{"formula": "Pd3Co", "sg": "Pmmn", "case": "↑↓↑↓ spin order", "experiment": "Pd3Co (phase not stated): saturation moment per atom 0.84 μB", "xc": "r²SCAN-L", "magnetic moment [μB per atom]": 0.00}
{"formula": "Ga5H9", "sg": "I4mm", "case": "at a pressure of 2 GPa", "xc": "r²SCAN+D3(BJ)", "onset energy of strong light absorption (abs. coeff. 10/μm) [eV]": 2.860, "reflectance R at λ = 589 nm [%]": 20.11, "index of refraction at 589 nm": 2.626, "optical constant k at λ = 589 nm": 0.000, "index of refraction at 193 nm": 1.492, "optical constant k at λ = 193 nm": 1.641}
{"formula": "C4F6", "sg": "R-3m", "case": "+1% (0001) biaxial strain", "xc": "HISS", "theoretical bandgap [eV]": 8.53}
{"formula": "Cd3BaO4", "sg": "Cmmm", "case": "using the BaSr3O4 cell parameters", "xc": "DFT-PBEsol", "near-Fermi-level density of states (DOS, window half-width ≈ 0.2 eV) [states/eV per atom]": 0.258}
{"formula": "monoclinic NbTe2", "sg": "C2/m", "xc": "DFT (LDA)", "near-Fermi-level density of states (DOS, window half-width ≈ 0.2 eV) [states/eV per atom]": 0.448}
{"formula": "C18H4F4N4O4", "sg": "P-1", "xc": "r²SCAN+D4", "hole effective mass m_h* harmonically averaged over directions [mₑ]": 5.688}
{"formula": "Pt2Nb3Hf3", "sg": "Pmm2", "xc": "DFT-r2SCAN", "bulk modulus K [GPa]": 185}
{"formula": "TaV2Rh3Ni6", "sg": "C2/m", "case": "+4.5% biaxial strain in the (100) plane", "xc": "DFT-r2SCAN", "unit-cell parameter a [Å]": 8.758, "lattice parameter b [Å]": 5.343, "c lattice constant [Å]": 6.605, "ρ_calc [g/cm³]": 10.14, "average distance from each atom to its closest neighbor [Å]": 2.553, "shortest Ta–neighbor distance in the first coordination shell [Å]": 2.565}
{"formula": "NbHfO4", "sg": "P-42_1m", "xc": "HSEsol", "theoretical bandgap [eV]": 0.00}
{"formula": "Pb4Zn2Se5Te", "sg": "P-3m1", "xc": "vdW-DF3-opt2", "cell volume per atom [Å³ per atom]": 26.3}
{"formula": "InAu5", "sg": "P2/m", "xc": "HSE12", "near-Fermi-level density of states (DOS, window half-width ≈ 0.2 eV) [states/eV per atom]": 0.225}
{"formula": "LaPS", "sg": "Pnma", "case": "-1.5% uniaxial strain along [100]", "xc": "PET-MAD-S 1.6 (machine-learned potential)", "strain energy per atom [meV atom⁻¹]": 1.896, "applied uniaxial stress (σ > 0 for tension) [GPa]": -1.725}
{"formula": "Cd4SeSTe2", "sg": "Aem2", "xc": "DFT-PBEsol", "Debye temperature (elastic) [K]": 176.8}
{"formula": "In3GaP3Sb", "sg": "Amm2", "xc": "MACE-MPA-0 (machine-learned potential)", "Debye temperature (elastic) [K]": 261.8}
{"formula": "niobium monoxide", "sg": "P4/nmm", "case": "using the VO cell parameters", "xc": "DFT-r2SCAN", "average distance from each atom to its closest neighbor [Å]": 2.066, "⟨d⟩ from the Nb site to its 6 NNs [Å]": 2.112}
{"formula": "MoKCsOF5", "sg": "Imm2", "case": "+1% (010) biaxial strain", "xc": "DFT-HSE06", "magnetic moment [μB per atom]": 0.11}
{"formula": "PdTa3Si3", "sg": "C2/m", "case": "using the Zr3PdSi3 cell parameters", "xc": "WC", "remark": "doubtful: the average over energy may be far from the value at the Fermi level itself, and can even change the other way", "near-Fermi-level density of states (DOS, window half-width ≈ 0.4 eV) [states/eV per atom]": 0.506}
{"formula": "Cu15Pt", "sg": "P-6m2", "xc": "EAM (force field)", "frequency of the lowest Γ-point optical mode (negative values denote imaginary frequencies) [cm⁻¹]": 59.14}
{"formula": "Ga2Pd4Mg3", "sg": "P-3m1", "case": "-2.4% (0001) biaxial strain", "xc": "MACE-MPA-0 (machine-learned potential)", "cell volume per atom [Å³ per atom]": 15.4}
{"formula": "CuRu2Ti3", "sg": "P-3m1", "xc": "DFT (LDA)", "remark": "doubtful: it includes the strain energy of another functional's geometry", "E_form [eV per atom]": -0.51}
{"formula": "Mg5Hg2S7", "sg": "I-4m2", "xc": "SevenNet-0 (machine-learned potential)", "frequency of the lowest Γ-point optical mode (negative values denote imaginary frequencies) [cm⁻¹]": 23.66}
{"formula": "Bi2Ba4S", "sg": "I4/mmm", "case": "at a pressure of 4.5 GPa", "xc": "MACE-MPA-0 (machine-learned potential)", "cell volume per atom [Å³ per atom]": 39.9}
{"formula": "Zn6W", "sg": "Fm-3m", "xc": "DFT-PBEsol", "unit-cell parameter a [Å]": 7.590, "ρ_calc [g/cm³]": 8.753, "average distance from each atom to its closest neighbor [Å]": 2.683}
{"formula": "ZnCoSr2O2S2", "sg": "P3m1", "xc": "DFT-r2SCAN", "conduction-band effective mass [mₑ]": 2.15}